- ZnCs2GeTe4 (I-42m), at the lattice parameters of Cs2ZnSnTe4: HSE06 calculated electronic band gap 1.57 eV
- Al2SSe2 (I4_1md): r²SCAN0 calculated electronic band gap 4.53 eV
- CdTlF2Cl (P4mm): rVV10 calculated electronic band gap 2.18 eV
- 1T-SnSe2, +3% (0001) biaxial strain: GW (G₀W₀@HSE06) calculated electronic band gap 1.20 eV [experiment: unstrained SnSe2 (P-3m1): band gap = 1.0 eV]
- AlCu2 (Fm-3m): optB88-vdW calculated electronic band gap 0.00 eV
- Al3AgP2Te2 (P-4m2), at the lattice parameters of AgAl3As2Te2: DSH calculated electronic band gap 1.66 eV
- CaO2 (C2/c), +1% uniaxial deformation along [010]: DD-RSH-CAM calculated electronic band gap 7.93 eV
- SbSeCl (C2/m), +2% (100) biaxial strain: TASK calculated electronic band gap 1.59 eV
- GaNaSiO4 (I-4): DD-r²SCANH calculated electronic band gap 8.28 eV
- Mg2C3 (Pnnm), -2.4% biaxial strain in the (001) plane: DSH calculated electronic band gap 3.27 eV
- MgRbAsCl6 (P312): PBEsol calculated electronic band gap 3.58 eV
- Mg2SnSiO6 (C2/m): r²SCAN calculated electronic band gap 3.79 eV